Simulation summary

Mg₃Zn₂S₃Se₂ (Cm) | HSE06 | Zn–neighbour distance averaged over the 4 closest atoms 2.403 Å | Mg–neighbour distance averaged over the 4 closest atoms 2.501 Å
LuTi₂InC (P4/mmm) | LDA | D(E) averaged from about 0.2 eV below to about 0.2 eV above E_F 0.717 states/eV per atom
CaSc₂Ir₃ (P4/mmm) | SOGGA (remark: without LO-TO splitting) | ω_max(Γ) 327 cm^-1
CaLaMg₄ (Immm) | PBEsol | calculated band gap 0.00 eV
L21 VNi₂Ga | r2SCAN | D(E) averaged from about 0.2 eV below to about 0.2 eV above E_F 0.769 states/eV per atom | average band velocity magnitude at E_F 2.694 10⁵ m/s
InGa₃As₄ (Pmm2), -0.5% biaxial strain in the (010) plane | r²SCAN+D4 | cell volume per atom 23.7 Å3/atom
Y2GaP (C2/m) | PBEsol | cell parameter a 6.690 Å | b 3.854 Å | lattice parameter c 7.582 Å | crystallographic density D_x 4.947 g cm⁻³ | mean distance to the closest neighbouring atom 2.809 Å | Ga–neighbour distance averaged over the 6 closest atoms 3.011 Å
SrRhAl₆ (P4/mmm) | PBEsol | K_0 80 GPa